| Formula | Symmetry | Theory | Density of states within about 0.2 eV of the Fermi energy [states/eV per atom] |
|---|---|---|---|
| Ca-Tl-Bi compound CaTl₂Bi₂ | P6₃/mmc, hexagonal | r2SCAN+rVV10 | 0.236 |